rev-vdW-DF2//r²SCAN+rVV10 run on bare Ir(111), MoO2Cl2 adsorbed on a full inhibitor layer of (dimethylamino)trimethylsilane (bound by SiMe3(NMe2) → SiC5H14N* + ½ H2; 1.9 per nm²), 1.59 nm² cell (remark: not checked against measurements) finished: molecular E_ads, negative for exothermic adsorption = -0.59 eV
r²SCAN+rVV10 run on a-HfO₂ (6.7 OH/nm²), octylphosphonic acid adsorbed, 2.39 nm² cell (remark: one patch of a glass that a learned potential made) finished: change in the cell's dipole moment on adsorption (positive if its positive end points outward) = 0.01 e Å, ZPE correction to E_ads = 0.05 eV, harmonic-limit adsorption entropy at 250 °C, 1 bar = -272 J/(mol K)
transition-state theory on r²SCAN+rVV10 run on pristine NiSi(010) in the Pnma setting, where b is the smallest lattice parameter, reaction [C4H9S]* + MoO2Cl2 → Cl* + [C4H9S]MoO2Cl at a full inhibitor layer of butanethiol (bound by BuSH → C4H9S* + H*; 4.4 per nm²), less one molecule per cell,, 1.13 nm² cell, gas at 10 Pa (remark: not checked against measurements; other bonds change too; the reference layer relaxed to a lower form; the slab has a lower form; with estimated vibrations) finished: log10(r_net / s⁻¹) per site at 250 °C, competing reactions neglected = 3.9, log10(r_net / s⁻¹) per site at 400 °C, competing reactions neglected = 3.4, log10(r_net / s⁻¹) per site at 550 °C, competing reactions neglected = 2.7
transition-state theory on optB88-vdW//r²SCAN+rVV10 run on bare Cu(111) surface, reaction Ru(EtCp)2 → C14H17Ru* + H* (by C-H scission; Ru(EtCp)2 = bis(ethylcyclopentadienyl)ruthenium) at a full inhibitor layer of butanoic acid (bound by nPrCOOH → C4H7O2* + ½ H2; 6.1 per nm²), 1.48 nm² cell, gas at 10 Pa (remark: not checked against measurements; a surface atom is drawn up, over an unknown barrier; from a constrained structure, not a true saddle; with estimated vibrations) finished: Arrhenius E_a of the reaction from the adsorbed state at 250 °C = 3.73 eV, log10 of the first-order rate constant for reaction of the adsorbed species, in s⁻¹, at 250 °C = -22.1, log10 γ (γ = reaction probability per collision) at 250 °C = -35.0
transition-state theory on r²SCAN+rVV10 run on bare Ru(0001) surface, reaction Hf(NMe2)4 → C8H23HfN4* + H* (by C-H scission; Hf(NMe2)4 = tetrakis(dimethylamido)hafnium) at a full inhibitor layer of CF3C2H4SH (bound by CF3C2H4SH → C3H4SF3* + ½ H2; 5.7 per nm²), 1.57 nm² cell, gas at 10 Pa (remark: not checked against measurements; a surface atom is drawn up, over an unknown barrier; from a constrained structure, not a true saddle; the final products' energy is unknown; with estimated vibrations) finished: log10(r_net / s⁻¹) per site at 150 °C, competing reactions neglected = -61.5, log10(r_net / s⁻¹) per site at 250 °C, competing reactions neglected = -51.1, log10(r_net / s⁻¹) per site at 350 °C, competing reactions neglected = -43.9
ωB97M-V//r²SCAN+rVV10 run on methylated a-SiO₂ representing SiOCH, with surface densities of 2.8 nm⁻² for Si-CH₃ and 1.4 nm⁻² for OH, reaction [C2H3O2]* + CoCp(CO)2 → [C2H3O2]Co(C5H5)(CO)* + CO (CoCp(CO)2 = dicarbonyl(cyclopentadienyl)cobalt) at a full inhibitor layer of acetic acid (bound by AcOH + OH* → C2H3O2* + H2O; 0.7 per nm²), 1.45 nm² cell (remark: not checked against measurements; its electronic state is in doubt; one patch of a glass that a learned potential made; the slab may have a lower form) finished: energy of the transition state with respect to the separated reactants = 1.06 eV, E_TS − E_IS, with the adsorbed state as initial state (IS) = 1.88 eV
transition-state theory on r²SCAN+rVV10 run on amorphous Si₃N₄ bearing 4.3 fluorine atoms and 4.3 NH groups per square nanometer, reaction RuCp2 → Ru(C5H5)* + C5H5* (opening one of the surface's Si-N bonds; RuCp2 = bis(cyclopentadienyl)ruthenium), 1.16 nm² cell, gas at 10 Pa (remark: this method missed its lab check on sticking probabilities; a higher saddle may lie on the way; crowded by its periodic images; its edge-sharing tetrahedra may be unusually reactive; one patch of a glass that a learned potential made; the saddle covers only part of the step; the slab has a lower form; with estimated vibrations) finished: log10 of the prefactor of the reaction from the adsorbed state in s⁻¹ at 250 °C = 12.9, log10 of the first-order rate constant for reaction of the adsorbed species, in s⁻¹, at 250 °C = -14.9
optB88-vdW//r²SCAN+rVV10 run on TiN(100) (clean surface), reaction [C4H9S]* + GaMe3 → Me* + [C4H9S]GaMe2 (GaMe3 = trimethylgallium) at a full inhibitor layer of butanethiol (bound by BuSH → C4H9S* + ½ H2; 5.6 per nm²), less one molecule per cell,, 1.78 nm² cell (remark: not checked against measurements; in the adsorbed product the ligand only bridges to the surface; the reference layer relaxed to a lower form) finished: ΔE_r for forming the adsorbed products from the non-interacting reactants = 0.21 eV
transition-state theory on rev-vdW-DF2//r²SCAN+rVV10 run on wurtzite ZnO(0001) surface hydroxylated with 5.6 OH/nm² at bridging sites, tetrakis(dimethylamido)hafnium adsorbed on a full inhibitor layer of (dimethylamino)trimethylsilane (bound by SiMe3(NMe2) + H* → SiC3H9* + C2H7N; 2.8 per nm²), less one molecule per cell,, 1.44 nm² cell (remark: not checked against measurements; the polar slab has an unscreened field; with estimated vibrations) finished: Arrhenius E_a for molecular desorption at 250 °C = 1.24 eV, log10 of the rate coefficient for molecular desorption in s⁻¹ at 150 °C = 9.8, log10 of the rate coefficient for molecular desorption in s⁻¹ at 250 °C = 12.6
transition-state theory on optB88-vdW//r²SCAN+rVV10 run on clean Ge(100)-p(2×2) with buckled dimers, Si3H8 adsorbed, 1.28 nm² cell (remark: not checked against measurements) finished: Arrhenius E_a for molecular desorption at 250 °C = 0.62 eV, log10 of the rate coefficient for molecular desorption in s⁻¹ at 150 °C = 10.9, log10 of the rate coefficient for molecular desorption in s⁻¹ at 250 °C = 12.4
transition-state theory on r²SCAN+rVV10 run on AlN(0001), with NH2 on three in four of the top Al atoms and NH3 on the rest, carrying the product of N-H* + Mo(NMe2)4 → N-Mo(NMe2)3* + HNMe2, reaction Mo(NMe2)3* + H2 → MoH(NMe2)2* + HNMe2, 1.00 nm² cell, gas at 10 Pa (remark: not checked against measurements; the polar slab has an unscreened field; the precursor's own reaction is doubtful; the reference surface relaxed to a lower form) finished: Arrhenius E_a of the reaction from the adsorbed state at 250 °C = 1.23 eV, log10 of the prefactor of the reaction from the adsorbed state in s⁻¹ at 250 °C = 9.9, log10 of the first-order rate constant for reaction of the adsorbed species, in s⁻¹, at 250 °C = -1.9, log10 of the back-reaction rate constant in s⁻¹ at 250 °C = 8.6, log10 γ (γ = reaction probability per collision) at 250 °C = -14.4
rev-vdW-DF2//r²SCAN+rVV10 run on amorphous Ta2O5 with 4.7 OH per nm², reaction C2H5O* + H2O → EtOH + OH* at a full inhibitor layer of ethanol (bound by EtOH + OH* → C2H5O* + H2O; 4.7 per nm²), 1.27 nm² cell (remark: r2SCAN+rVV10 missed its lab check on layers' densities and losses; one patch of a glass that a learned potential made; the slab has a lower form) finished: E_TS − E_IS, with the adsorbed state as initial state (IS) = 0.64 eV, energy of the transition state with respect to the separated reactants = 0.04 eV, ΔE_r for forming the adsorbed products from the non-interacting reactants = -0.19 eV, ΔE_r for non-interacting reactants going to non-interacting products = 0.32 eV, energy of desorption of the volatile product = 0.51 eV
rev-vdW-DF2//r²SCAN+rVV10 run on bare W(110) surface, reaction [C4H9S]* + MoCl5 → Cl* + [C4H9S]MoCl4 at a full inhibitor layer of butanethiol (bound by BuSH → C4H9S* + ½ H2; 6.1 per nm²), 1.48 nm² cell (remark: not checked against measurements; the top may be a constrained point on the way into the layer) finished: energy of the transition state with respect to the separated reactants = 2.18 eV
r²SCAN+rVV10 run on bare Mo(110) surface, reaction HfCp2Me2 → C12H15Hf* + H* (by C-H scission; HfCp2Me2 = bis(cyclopentadienyl)dimethylhafnium), 1.12 nm² cell (remark: this method missed its lab check on barriers; a lower path may exist; other bonds change too; the adsorbed molecule has a nearly broken bond; the saddle may be that of another motion) finished: E_TS − E_IS, with the adsorbed state as initial state (IS) = 1.10 eV
transition-state theory on rev-vdW-DF2//r²SCAN+rVV10 run on bare Co(0001), reaction C4H10O3P* + H2 → BuPO3H2 + H* at a full inhibitor layer of butylphosphonic acid (bound by BuPO3H2 → PC4H10O3* + ½ H2; 5.4 per nm²), 1.47 nm² cell, gas at 10 Pa (remark: r2SCAN+rVV10 missed its lab check on layers' densities and losses; the loss may only thin the layer) finished: log10(r_net / s⁻¹) per site at 150 °C, competing reactions neglected = -7.7, log10(r_net / s⁻¹) per site at 250 °C, competing reactions neglected = -5.7, log10(r_net / s⁻¹) per site at 350 °C, competing reactions neglected = -4.4, log10(r_net / s⁻¹) per site at 450 °C, competing reactions neglected = -3.4
transition-state theory on ωB97M-V//r²SCAN+rVV10 run on a-Al₂O₃ (7.2 OH/nm²), (cyclopentadienyl)indium adsorbed on a full inhibitor layer of (dimethylamino)trimethylsilane (bound by SiMe3(NMe2) + H* → SiC3H9* + C2H7N; 2.7 per nm²), less one molecule per cell,, 1.11 nm² cell (remark: not checked against measurements; one patch of a glass that a learned potential made; the slab has a lower form; with estimated vibrations) finished: Arrhenius E_a for molecular desorption at 250 °C = 0.88 eV, log10 of the rate coefficient for molecular desorption in s⁻¹ at 150 °C = 5.6, log10 of the rate coefficient for molecular desorption in s⁻¹ at 250 °C = 7.6, log10 of the rate coefficient for molecular desorption in s⁻¹ at 350 °C = 9.0